amorphous In-Ga-Zn oxide (In:Ga:Zn = 4:2:3), O atom (bonded to 2 In and 2 Ga; 2.92 Å from the defect) at an O vacancy (charge 0; the missing O was bonded to 3 In and 1 Zn; nearest metals In at 1.9 Å, In at 2.2 Å, Zn at 2.3 Å, In at 2.3 Å and Zn at 3.2 Å) by DFT (r2SCAN) (remark: such values missed their lab check; a learned potential made the glass; it may ionize in a larger cell) → electric quadrupole coupling constant C_Q of the O-17 nucleus 2.43 MHz, η<sub>Q</sub> 0.50
amorphous In-Zn-O with In:Zn = 1:5, O atom (bonded to 3 In and 1 Zn; 3.51 Å from the defect) at an O vacancy holding one H (charge -1; as H on metal; the missing O was bonded to 1 In and 3 Zn; nearest metals Zn at 1.8 Å, Zn at 2.2 Å, In at 2.3 Å, Zn at 2.5 Å and Zn at 3.1 Å) by DFT (r2SCAN) (remark: such values missed their lab check; a learned potential made the glass; it may ionize in a larger cell; metals trap two of the electrons, and in HSE06 such forms are almost never as stable as charge +1) → electric quadrupole coupling constant C_Q of the O-17 nucleus 2.54 MHz, η<sub>Q</sub> 0.36
a-In–Ga–Zn–O with cation ratio In:Ga:Zn = 1:2:1, O atom (bonded to 2 Ga; 3.09 Å from the defect) at an O vacancy (charge 0; the missing O was bonded to 3 Ga; nearest metals Ga at 1.6 Å, Ga at 1.6 Å, Ga at 2.4 Å, Ga at 3.2 Å and Zn at 3.4 Å) by HSE06 on r2SCAN geometries (remark: such values missed their lab check; a learned potential made the glass) → electric quadrupole coupling constant C_Q of the O-17 nucleus -5.83 MHz
am-In<sub>2</sub>O<sub>3</sub>, O atom (bonded to 4 In; 3.56 Å from the defect) at interstitial H (charge -1; as H on metal; nearest metals In at 1.8 Å, In at 2.0 Å, In at 2.8 Å, In at 3.2 Å and In at 3.3 Å) by HSE06 on r2SCAN geometries (remark: such values missed their lab check; a learned potential made the glass; usually not the lowest form at this charge; the sign means little, as η is near 1) → electric quadrupole coupling constant C_Q of the O-17 nucleus 1.48 MHz
low-density amorphous InGaZnO<sub>4</sub> (5.53 g/cm³), O atom (bonded to 1 In, 1 Ga and 2 Zn at 1.84 to 2.34 Å), sample 2, generated by quenching, no defect introduced by DFT (r2SCAN) (remark: such values missed their lab check; a learned potential made the glass) → electric quadrupole coupling constant C_Q of the O-17 nucleus 3.61 MHz, η<sub>Q</sub> 0.60
amorphous In-Ga-Zn oxide (In:Ga:Zn = 1:3:2), O atom (bonded to 2 Ga and 2 Zn at 1.91 to 2.17 Å), defect-free, quenched sample 3 by HSE06 on r2SCAN geometries (remark: such values missed their lab check; a learned potential made the glass; the sign means little, as η is near 1) → electric quadrupole coupling constant C_Q of the O-17 nucleus 3.12 MHz
am-Ga<sub>2</sub>O<sub>3</sub>, O atom (bonded to 3 Ga; 3.88 Å from the defect) at interstitial H (charge -1; as a hydroxyl; nearest metals Ga at 2.5 Å, Ga at 2.5 Å, Ga at 2.8 Å, Ga at 3.0 Å and Ga at 3.0 Å) by DFT (r2SCAN) (remark: such values missed their lab check; a learned potential made the glass; metals trap two of the electrons, and in HSE06 such forms are almost never as stable as charge +1; includes a lasting rearrangement of the glass) → electric quadrupole coupling constant C_Q of the O-17 nucleus 6.95 MHz, η<sub>Q</sub> 0.30
amorphous In-Zn-O with In:Zn = 5:1, O atom (bonded to 3 In and 1 Zn; 2.72 Å from the defect) at an O vacancy holding two H (charge +2; as one H on metal and a hydroxyl; the missing O was bonded to 4 In and 1 Zn; nearest metals Zn at 2.0 Å, In at 2.3 Å, In at 2.6 Å, In at 2.7 Å and In at 2.8 Å) by HSE06 on r2SCAN geometries (remark: such values missed their lab check; a learned potential made the glass) → electric quadrupole coupling constant C_Q of the O-17 nucleus 1.27 MHz
a-In–Ga–Zn–O with cation ratio In:Ga:Zn = 4:1:1, O atom (bonded to 4 In; to 2 In and 1 Ga without the defect; 1.91 Å from the defect) at an O vacancy holding one H (charge -1; as H on metal; the missing O was bonded to 2 In and 1 Ga; nearest metals In at 1.7 Å, In at 1.8 Å, In at 2.1 Å, In at 3.0 Å and In at 3.6 Å) by DFT (r2SCAN) (remark: such values missed their lab check; a learned potential made the glass; it may ionize in a larger cell; metals trap two of the electrons, and in HSE06 such forms are almost never as stable as charge +1; the sign means little, as η is near 1) → electric quadrupole coupling constant C_Q of the O-17 nucleus 3.02 MHz, η<sub>Q</sub> 0.96
a-In–Ga–Zn–O with cation ratio In:Ga:Zn = 10:1:1, O atom (bonded to 3 In and 1 Zn at 2.04 to 2.26 Å), sample 4, generated by quenching, no defect introduced by LAK on r2SCAN geometries (remark: such values missed their lab check; a learned potential made the glass) → electric quadrupole coupling constant C_Q of the O-17 nucleus 1.56 MHz
a-In–Ga–Zn–O with cation ratio In:Ga:Zn = 1:3:6, O atom (bonded to 1 In, 1 Ga and 2 Zn; 3.41 Å from the defect) at interstitial H (charge -1; as a hydroxyl; nearest metals Zn at 2.4 Å, Zn at 2.4 Å, Zn at 2.6 Å, Ga at 2.7 Å and Ga at 2.8 Å) by LAK on r2SCAN geometries (remark: such values missed their lab check; a learned potential made the glass; metals trap two of the electrons, and in HSE06 such forms are almost never as stable as charge +1; includes a lasting rearrangement of the glass) → electric quadrupole coupling constant C_Q of the O-17 nucleus -3.00 MHz
a-In–Ga–Zn–O with cation ratio In:Ga:Zn = 2:2:1, O atom (bonded to 1 In, 1 Ga and 2 Zn; 3.93 Å from the defect) at interstitial H (charge -1; as H on metal; nearest metals Zn at 1.6 Å, In at 2.3 Å, In at 2.6 Å, Ga at 3.4 Å and In at 3.6 Å) by HSE06 on r2SCAN geometries (remark: such values missed their lab check; a learned potential made the glass; usually not the lowest form at this charge) → electric quadrupole coupling constant C_Q of the O-17 nucleus -3.76 MHz
a-In–Ga–Zn–O with cation ratio In:Ga:Zn = 3:1:2, O atom (bonded to 2 In and 1 Zn; 3.06 Å from the defect) at interstitial H (charge -1; as a hydroxyl; nearest metals Ga at 2.5 Å, In at 2.8 Å, Zn at 2.8 Å, Zn at 3.2 Å and Ga at 3.3 Å) by LAK on r2SCAN geometries (remark: such values missed their lab check; a learned potential made the glass; it may ionize in a larger cell; metals trap two of the electrons, and in HSE06 such forms are almost never as stable as charge +1) → electric quadrupole coupling constant C_Q of the O-17 nucleus -4.59 MHz
a-In–Ga–Zn–O with cation ratio In:Ga:Zn = 1:1:4, O atom (bonded to 2 Ga and 1 Zn; 3.18 Å from the defect) at an O vacancy holding two H (charge 0; as two H on metals; the missing O was bonded to 1 In and 3 Zn; nearest metals Zn at 1.9 Å, Zn at 2.1 Å, Zn at 2.3 Å, In at 2.6 Å and Zn at 3.1 Å) by LAK on r2SCAN geometries (remark: such values missed their lab check; a learned potential made the glass) → electric quadrupole coupling constant C_Q of the O-17 nucleus 5.37 MHz
a-In–Ga–Zn–O with cation ratio In:Ga:Zn = 2:1:1, O atom (bonded to 1 In and 3 Zn; 3.29 Å from the defect) at interstitial H (charge -1; as a hydroxyl; nearest metals Zn at 2.5 Å, Zn at 2.6 Å, In at 2.6 Å, In at 2.8 Å and Ga at 2.8 Å) by DFT (r2SCAN) (remark: such values missed their lab check; a learned potential made the glass; metals trap two of the electrons, and in HSE06 such forms are almost never as stable as charge +1; includes a lasting rearrangement of the glass) → electric quadrupole coupling constant C_Q of the O-17 nucleus -2.20 MHz, η<sub>Q</sub> 0.39
a-In–Ga–Zn–O with cation ratio In:Ga:Zn = 3:1:1, O atom (bonded to 3 Ga; 3.51 Å from the defect) at interstitial H (charge -1; as H on metal; nearest metals Zn at 1.7 Å, In at 1.9 Å, Zn at 2.5 Å, Ga at 3.0 Å and In at 3.1 Å) by LAK on r2SCAN geometries (remark: such values missed their lab check; a learned potential made the glass; usually not the lowest form at this charge) → electric quadrupole coupling constant C_Q of the O-17 nucleus 5.66 MHz